Calculated properties

DFT-r2SCAN run on Th3MoN6 (Cmc21) finished: calculated minimum direct energy gap = 2.58 eV, calculated electronic band gap Eg with SOC included = 2.43 eV
r2SCAN+rVV10 run on ErKTe₂ (R3̄m) (remark: 4f levels left out) finished: calculated minimum direct energy gap = 2.63 eV, calculated electronic band gap Eg with SOC included = 1.27 eV, calculated Eg^dir (with SOC) = 2.23 eV
r2SCAN+rVV10 run on Br₈Cs₂Mg₃ (C2/m) finished: calculated minimum direct energy gap = 4.44 eV
DFT-HSE06 run on CdCl₈NpTl₂ (P2/m) finished: calculated minimum direct energy gap = 2.72 eV
DFT-HSE06 run on Mg2Co3CrS8 (R-3m) finished: calculated minimum direct energy gap = 2.28 eV
GW (G₀W₀@r2SCAN) run on stannous oxalate (C2/c) finished: calculated minimum direct energy gap = 5.28 eV, spectral weight of the quasiparticle peak at the VBM = 0.80, quasiparticle residue at the bottom of the conduction band = 0.80, calculated electronic band gap Eg with SOC included = 5.25 eV, calculated Eg^dir (with SOC) = 5.27 eV
DFT-HSE06 run on C₁₉H₁₄F₃N₃ (P1̄) finished: calculated minimum direct energy gap = 2.89 eV, calculated electronic band gap Eg with SOC included = 2.84 eV
DFT-HSE06 run on C18H26N6O10 (P-1) finished: calculated minimum direct energy gap = 4.76 eV, calculated electronic band gap Eg with SOC included = 4.73 eV
r2SCAN+U run on Co₃O₈Zn₂ (P6₃mc) finished: calculated minimum direct energy gap = 1.38 eV
DFT-HSE06 run on B₂CaO₆Ra₂ (C2/m) finished: calculated minimum direct energy gap = 5.81 eV, calculated electronic band gap Eg with SOC included = 5.80 eV, calculated Eg^dir (with SOC) = 5.82 eV
DFT-HSE06 run on Ag₂S₃SeSnSr (P1) finished: calculated minimum direct energy gap = 1.61 eV, calculated electronic band gap Eg with SOC included = 0.94 eV, calculated Eg^dir (with SOC) = 1.61 eV
DFT-r2SCAN run on Na2HgZnF8 (P-1) finished: calculated minimum direct energy gap = 0.35 eV, calculated electronic band gap Eg with SOC included = 0.28 eV